[MACE-MPA-0 (machine-learned potential)] orthorhombic Ru2LaKO6 (space group Imm2, orthorhombic): formation energy = -1.82 eV per atom